{"formula": "initially bare MgO(100), then modified (O replaced by 2 F: 5.7 per nm²)", "case": "recoil ejection of Mg from the surface, kick along the outward normal to the Mg atom, which has 1 Mg-O and 4 Mg-F bonds to the surface and lies 0.16 Å below the highest atom, 1.41 nm² cell at 0 K, one trajectory after a recoil of 13.44 eV", "xc": "r2SCAN molecular dynamics", "greatest force pulling the Mg back [eV/Å]": 5.42, "rise of the Mg at the greatest force [Å]": 1.34, "angle of its flight from the normal (as the Mg comes clear) [degrees]": 8, "kinetic energy of its lateral motion (as the Mg comes clear) [eV]": 0.02, "kinetic energy of the slab (as the Mg comes clear) [eV]": 1.13, "largest displacement in the slab (as the Mg comes clear) [Å]": 0.67}